First-principles data

DFT-r2SCAN run on half-Heusler PtSnZr finished: density of states effective mass for electrons = 1.9 m0, N_c at 300 K = 6.6e+19 cm^-3, gap to the next-higher conduction band = 0.51 eV, hole effective mass m_h* = 0.77 m0, hole DOS mass m_dh = 2.7 m0, effective density of states in the valence band at 300 K = 1.1e+20 cm^-3
r2SCAN+rVV10 run on HgI4Na4 (space group I4/m) finished: density of states effective mass for electrons = 2.0 m0, N_c at 300 K = 7.3e+19 cm^-3, gap to the next-higher conduction band = 0.36 eV, hole effective mass m_h* = 2.8 m0, hole DOS mass m_dh = 10 m0, effective density of states in the valence band at 300 K = 8.4e+20 cm^-3
r2SCAN+rVV10 run on Cr2O8Ti (space group C2/c) finished: density of states effective mass for electrons = 8.3 m0, N_c at 300 K = 6e+20 cm^-3, gap to the next-higher conduction band = 0.10 eV, hole effective mass m_h* = 14 m0, hole DOS mass m_dh = 22 m0, effective density of states in the valence band at 300 K = 2.7e+21 cm^-3
r2SCAN+rVV10 run on BrNPu (space group P4/nmm) finished: density of states effective mass for electrons = 2.5 m0, N_c at 300 K = 1e+20 cm^-3, gap to the next-higher conduction band in the same spin channel = 0.01 eV, energy separation to the opposite-spin conduction band minimum = 1.21 eV, hole effective mass m_h* = 5.0 m0, hole DOS mass m_dh = 3.8 m0
r2SCAN+U+rVV10 run on titanium(II) bromide (space group P63mc) finished: density of states effective mass for electrons = 3.7 m0, N_c at 300 K = 1.8e+20 cm^-3, gap to the next-higher conduction band in the same spin channel = 0.00 eV, hole effective mass m_h* = 7.4 m0, hole DOS mass m_dh = 18 m0, effective density of states in the valence band at 300 K = 2e+21 cm^-3
DFT-r2SCAN run on Sn6SiO8 (space group F-43m) finished: density of states effective mass for electrons = 1.2 m0, N_c at 300 K = 3.4e+19 cm^-3, gap to the next-higher conduction band = 1.19 eV, hole effective mass m_h* = 1.5 m0, hole DOS mass m_dh = 5.7 m0, effective density of states in the valence band at 300 K = 3.4e+20 cm^-3
r2SCAN+U run on Co2F5 (space group Cc) finished: density of states effective mass for electrons = 27 m0, N_c at 300 K = 3.5e+21 cm^-3, gap to the next-higher conduction band in the same spin channel = 0.16 eV, hole effective mass m_h* = 22 m0, hole DOS mass m_dh = 16 m0, effective density of states in the valence band at 300 K = 1.6e+21 cm^-3
DFT-r2SCAN run on barium digermanate (space group Cmce) finished: density of states effective mass for electrons = 0.33 m0, N_c at 300 K = 4.8e+18 cm^-3, gap to the next-higher conduction band = 0.54 eV, hole effective mass m_h* = 2.6 m0, hole DOS mass m_dh = 4.6 m0, effective density of states in the valence band at 300 K = 2.4e+20 cm^-3
DFT-r2SCAN run on Be2F8KTl (space group C2/m) finished: density of states effective mass for electrons = 1.7 m0, N_c at 300 K = 5.4e+19 cm^-3, gap to the next-higher conduction band = 4.68 eV, hole effective mass m_h* = 11 m0, hole DOS mass m_dh = 12 m0, effective density of states in the valence band at 300 K = 9.9e+20 cm^-3
r2SCAN+rVV10 run on F4GaH7N2 (space group C2/m) finished: density of states effective mass for electrons = 0.51 m0, N_c at 300 K = 9.1e+18 cm^-3, gap to the next-higher conduction band = 2.75 eV, hole effective mass m_h* = 4.0 m0, hole DOS mass m_dh = 10 m0, effective density of states in the valence band at 300 K = 8.5e+20 cm^-3
r2SCAN+rVV10 run on C18H20CuN2O4 (space group P-1) finished: density of states effective mass for electrons = 9.7 m0, N_c at 300 K = 7.6e+20 cm^-3, gap to the next-higher conduction band in the same spin channel = 0.94 eV, energy separation to the opposite-spin conduction band minimum = 0.93 eV, hole effective mass m_h* = 3.0 m0, hole DOS mass m_dh = 3.5 m0
r2SCAN+rVV10 run on Rb2Mg3S4 (space group Ibam) finished: density of states effective mass for electrons = 0.31 m0, N_c at 300 K = 4.3e+18 cm^-3, gap to the next-higher conduction band = 0.39 eV, hole effective mass m_h* = 1.9 m0, hole DOS mass m_dh = 3.9 m0, effective density of states in the valence band at 300 K = 1.9e+20 cm^-3
DFT-r2SCAN run on LaRhZn4 (space group F-43m) finished: density of states effective mass for electrons = 2.4 m0, N_c at 300 K = 9.5e+19 cm^-3, gap to the next-higher conduction band = 0.41 eV, hole effective mass m_h* = 0.18 m0, hole DOS mass m_dh = 0.66 m0, effective density of states in the valence band at 300 K = 1.3e+19 cm^-3
r2SCAN+rVV10 run on Br5CdCs3 (space group I4/mcm) finished: density of states effective mass for electrons = 0.49 m0, N_c at 300 K = 8.6e+18 cm^-3, gap to the next-higher conduction band = 0.78 eV, hole effective mass m_h* = 5.1 m0, hole DOS mass m_dh = 15 m0, effective density of states in the valence band at 300 K = 1.4e+21 cm^-3
r2SCAN+rVV10 run on Cl7Nb3Se5 (space group P21/m) finished: density of states effective mass for electrons = 9.2 m0, N_c at 300 K = 7e+20 cm^-3, gap to the next-higher conduction band = 0.00 eV, hole effective mass m_h* = 1.8 m0, hole DOS mass m_dh = 3.4 m0, effective density of states in the valence band at 300 K = 1.6e+20 cm^-3
DFT-r2SCAN run on Ag2PS4Sb (space group Cm) finished: density of states effective mass for electrons = 1.9 m0, N_c at 300 K = 6.8e+19 cm^-3, gap to the next-higher conduction band = 0.42 eV, hole effective mass m_h* = 1.4 m0, hole DOS mass m_dh = 2.6 m0, effective density of states in the valence band at 300 K = 1.1e+20 cm^-3
DFT-r2SCAN run on InB5O8(OH)2 (space group C2) finished: density of states effective mass for electrons = 1.2 m0, N_c at 300 K = 3.4e+19 cm^-3, gap to the next-higher conduction band = 2.99 eV, hole effective mass m_h* = 8.1 m0, hole DOS mass m_dh = 15 m0, effective density of states in the valence band at 300 K = 1.4e+21 cm^-3
r2SCAN+rVV10 run on C8H4N8 (space group P21) finished: density of states effective mass for electrons = 12 m0, N_c at 300 K = 1e+21 cm^-3, gap to the next-higher conduction band = 0.00 eV, hole effective mass m_h* = 3.4 m0, hole DOS mass m_dh = 6.1 m0, effective density of states in the valence band at 300 K = 3.7e+20 cm^-3
DFT-r2SCAN run on Ba2O6PuSr (space group P21/c) finished: density of states effective mass for electrons = 29 m0, N_c at 300 K = 4e+21 cm^-3, gap to the next-higher conduction band in the same spin channel = 0.00 eV, hole effective mass m_h* = 7.8 m0, hole DOS mass m_dh = 6.7 m0, effective density of states in the valence band at 300 K = 4.4e+20 cm^-3
DFT-r2SCAN run on BaCa2Y6O12 (space group P-6) finished: density of states effective mass for electrons = 1.3 m0, N_c at 300 K = 3.9e+19 cm^-3, gap to the next-higher conduction band = 1.02 eV, hole effective mass m_h* = 6.0 m0, hole DOS mass m_dh = 10 m0, effective density of states in the valence band at 300 K = 8.5e+20 cm^-3
DFT-r2SCAN run on Ag2InGaO4 (space group P-3m1) finished: density of states effective mass for electrons = 0.33 m0, N_c at 300 K = 4.8e+18 cm^-3, gap to the next-higher conduction band = 1.53 eV, hole effective mass m_h* = 1.9 m0, hole DOS mass m_dh = 9.9 m0, effective density of states in the valence band at 300 K = 7.8e+20 cm^-3
r2SCAN+rVV10 run on KMnScTe3 (space group Cmcm) finished: density of states effective mass for electrons = 3.4 m0, N_c at 300 K = 1.6e+20 cm^-3, gap to the next-higher conduction band in the same spin channel = 0.00 eV, hole effective mass m_h* = 0.74 m0, hole DOS mass m_dh = 0.99 m0, effective density of states in the valence band at 300 K = 2.5e+19 cm^-3
DFT-r2SCAN run on Ba2O6PuSc (space group Fm-3m) finished: density of states effective mass for electrons = 11 m0, N_c at 300 K = 9.1e+20 cm^-3, gap to the next-higher conduction band in the same spin channel = 0.58 eV, energy separation to the opposite-spin conduction band minimum = 0.89 eV, hole effective mass m_h* = 4.9 m0, hole DOS mass m_dh = 5.9 m0
DFT-r2SCAN run on AlNa3S3 (space group P21/c) finished: density of states effective mass for electrons = 0.33 m0, N_c at 300 K = 4.7e+18 cm^-3, gap to the next-higher conduction band = 0.82 eV, hole effective mass m_h* = 5.5 m0, hole DOS mass m_dh = 8.1 m0, effective density of states in the valence band at 300 K = 5.8e+20 cm^-3